Calculated properties

According to PBEsol on HSE06 bands+SOC, SnSi2Ge3 [No. 119] (+2% uniaxial strain along [001]) (remark: doubtful) has an average electron mobility perpendicular to the stress at 300 K of 494.9 cm² V⁻¹ s⁻¹. At the PBEsol on HSE06 bands+SOC level, TiSi3C4 [No. 38] (+0.75% uniaxial strain along [010]) (remark: doubtful) shows an average electron mobility perpendicular to the stress at 300 K of 715.9 cm² V⁻¹ s⁻¹.